Calculated properties

| Formula | Space group | Case | Method | Remark | Result |
|---|---|---|---|---|---|
| InSbS₂Se | P2₁/m, #11 | - | rVV10 | - | volume 27.3 Å³/atom |
| LaYSeP | R3m, #160 | - | r2SCAN | doubtful | resistivity times mean free path, ρλ (along c) 23.37 10⁻¹⁶ Ω m² |
| B₂PAs | Pmc2₁, #26 | (001)-plane biaxial strain: +1.2% | PBEsol | - | lowest optical phonon at the zone centre (negative if imaginary) 137.4 cm⁻¹ |
| ScZrN | P6̄m2, #187 | - | r2SCAN | - | volume 15.9 Å³/atom |
| Hf₄N | Pm3̄m, #221 | under uniaxial strain of -1.5% in the [001] direction | r2SCAN | - | lowest optical phonon at the zone centre (negative if imaginary) 106.4 cm⁻¹ |
| MgPd5P | P4/mmm | - | HSE06 | doubtful: it includes the strain energy of another functional's geometry | formation energy -0.77 eV/atom |
| In3Ga3As2Bi4 | Pmm2 | - | r2SCAN | - | formation energy -0.12 eV/atom |
| Cs₂CdS₂ | Ibam, #72 | +1.6% biaxial strain in (010), no Poisson relaxation | PBEsol | - | lowest optical phonon at the zone centre (negative if imaginary) 36.64 cm⁻¹; mean electronic relative permittivity 4.146; long-wavelength refractive index (mean over directions) 2.036 |
| Pd₃In | Pm3̄m, #221 | +1.5% biaxial strain in (111), no Poisson relaxation | LDA | - | density of states within about 0.2 eV of the Fermi level 0.832 states/eV per atom; mean Fermi velocity 3.485 10⁵ m/s; energy relative to the unstrained cell 8.852 meV/atom; mean in-plane stress, positive in tension 5.924 GPa |
| Tl₄As₃Bi | P4̄3m, #215 | - | LDA | - | Poisson's ratio (Hill average) 0.350; longitudinal speed of sound in a polycrystal 2.846 km/s; transverse speed of sound in a polycrystal 1.368 km/s; elastic Debye temperature 145.2 K |
| LiAg₂Ge | Fm3̄m, #225 | - | MS2 | - | density of states within about 0.2 eV of the Fermi level 0.239 states/eV per atom; mean Fermi velocity 10.69 10⁵ m/s |
| Cd₃Be₂S₄Te | R3m, #160 | - | TM | - | calculated smallest direct gap 1.179 eV |
| HfTiN2S | I4mm | +0.5% biaxial strain in the (001) plane | LC-ωPBE+SOC | - | calculated band gap 6.47 eV |
| NiAl₄Si | P4/mmm, #123 | - | LAK | - | volume 16.4 Å³/atom |
| BaAgCu | P-6m2 | - | PBEsol | - | resistivity at 300 K 14.8 μΩ cm |
| In₂GeTe₄ | C2/m, #12 | - | HSE06 | - | calculated band gap 0.00 eV |
| PtIn₄ | Pm3̄m, #221 | - | SCAN | - | calculated band gap 0.00 eV |
| Nb₂CSi | Pmm2, #25 | - | WC | - | density of states within about 0.2 eV of the Fermi level 0.734 states/eV per atom; mean Fermi velocity 2.512 10⁵ m/s |
| H₄NF | P4̄3m, #215 | sheared by +1.5% between the [110] and [001] axes | SevenNet-0 (machine-learned potential) | - | energy relative to the unstrained cell -0.004 meV/atom; shear stress -0.010 GPa |
| Ti₂HfC | P6₃/mmc, #194 | - | PET-OMAD-S (machine-learned potential) | - | lowest optical phonon at the zone centre (negative if imaginary) 39.13 cm⁻¹ |
| Ga₃AlP₂As₂ | Fmm2, #42 | sheared by +3.6% between the [010] and [001] axes | TM | doubtful: the cell isn't fully relaxed | calculated smallest direct gap 1.292 eV |
| Sb₄O₂S₂TeSe | Cm, #8 | - | rVV10 | - | formation energy -0.64 eV/atom |
| In₄GaP₄As | I4̄m2, #119 | - | HSE06 | - | calculated band gap 1.23 eV |
| W2Co3Al | Cmmm | on the lattice of Ti2Co3Al | PBEsol | - | density of states within about 0.2 eV of the Fermi level 1.067 states/eV per atom; spin polarisation near the Fermi level -10.88 %; largest spin moment on one atom 0.328 μB |
| Al₇P₂As₄Sb | R3m, #160 | - | r2SCAN | - | formation energy -0.58 eV/atom |
| MoPt | P4/mmm, #123 | - | r2SCAN+rVV10 | - | volume 15.1 Å³/atom |
| hexagonal-diamond germanium | - | (0001)-plane biaxial strain: +0.8% | Tersoff (force field) | - | energy relative to the unstrained cell 1.638 meV/atom; mean in-plane stress, positive in tension 1.431 GPa |
| Sc2ZnGa | P4/mmm | - | SG4 | without LO-TO splitting | highest zone-center phonon 283 cm-1 |
| TaRuP | F-43m | - | SCAN+rVV10 | - | volume 16.2 Å³/atom |
| Mg₂Ag₆B | Fm3̄m, #225 | - | HSE06 | - | formation energy 0.13 eV/atom |
| MgPb₂Sn₂S₅ | R3m, #160 | - | LDA | doubtful: it includes the strain energy of another functional's geometry | formation energy -0.70 eV/atom |
| GaAl₃P₂Bi₂ | R3m, #160 | (0001)-plane biaxial strain: -0.75% | HSE06 | - | calculated band gap 0.00 eV |